crystal  symmetry  functional  polar optical phonon (POP) fraction of intrinsic electron scattering at 600 K [%]  AMSET peak σS² along the most favourable axis divided by σS² along the least favourable axis at equal n-type doping and 600 K  maximum n-type power factor along the best axis at 600 K (AMSET) [μW/(cm K²)]  AMSET n-type conductivity at 600 K for n = 10¹⁹ cm⁻³ [S/cm]  electron mobility at n = 10¹⁹ cm⁻³ and 600 K (AMSET) [cm²/(V s)]
CuGaSiSe4  I-4  AMSET without the carriers' screening of phonons (r2SCAN's bands fitted to HSE06's, with spin-orbit coupling)  91  1.6  9.9  114  71